Calculated properties

Compound	Case	Functional	Remark	Isotropic ⁷³Ge hyperfine constant [MHz]	Anisotropic ⁷³Ge hyperfine coupling constant b (A∥ = a + 2b) [MHz]
rutile germanium dioxide	(F$_{\mathrm{O}}$–V$_{\mathrm{Ge}}$) defect complex, charge -2, spin 1/2, about Cs symmetry, nucleus: Ge with 6 O at 1.74 to 1.97 Å, 1.91 Å from the atom with the most spin	DD-PBE0 on HSE06 geometries	the isotropic part lacks core polarization	10.2	0.34
zinc-blende SiGe	Si$_{\mathrm{i}}$, an ordered alloy, charge +1, spin 1/2, about C1 symmetry, nucleus: Ge with 5 Si at 2.39 to 2.76 Å and 2 Ge at 2.49 to 2.77 Å, part of the defect, 2.39 Å from the atom with the most spin	r²SCAN on HSE06 geometries	this charge is never the stable one; sensitive to the k-mesh; rough, as it's sensitive to the k-mesh; the isotropic part lacks core polarization	2.58	-5.65
germanium (Ge)	(V$_{\mathrm{Ge}}$–O$_{\mathrm{i}}$) defect complex, at the measured lattice, charge -1, spin 1/2, about Cs symmetry, nucleus: Ge with 4 Ge at 2.47 to 2.55 Å, 2.55 Å from the atom with the most spin	HSE06 hybrid DFT	probably depends on the cell's size; sensitive to the k-mesh; the isotropic part lacks core polarization	-34.1	-1.98